Simulation summary

Crystal; System; Method; Isotropic hyperfine parameter a for ¹¹B [MHz]; ¹¹B anisotropic hyperfine constant b (A∥ = a + 2b) [MHz]; Local spin population from Voronoi analysis [electrons]
hexagonal boron nitride; (Si_{B}–V_{N}) defect complex, at the measured lattice, charge +1, spin 1/2, about C2 symmetry, nucleus: B with 2 N at 1.41 to 1.42 Å, with the most spin, mean of 2 alike; PBEsol on HSE06 geometries; 163; 16.8; 0.276